First-principles data

We ran r²SCAN on the lutetium copper oxide LuCuO₃ [Pm-3m] and found that its formation energy is -1.97 eV per atom. When IrNTe [P21/c] is calculated with revTPSS, the formation energy is 0.39 eV per atom.